AgSbSe2 (#166) | r2SCAN+rVV10 | crystal elongation from the Wulff construction 1.07 | ECS flatness 1 | Wulff area ratio A_{hkl}/A_total for the dominant form 50 % | mean surface energy of the equilibrium morphology 0.42 J m⁻² | E_f of a 5 nm nanoparticle -0.140 eV per atom | equilibrium morphology sphericity 0.93
Ti3O5 (C2/m) | r2SCAN+U | total magnetic moment per atom 0.00 μB/atom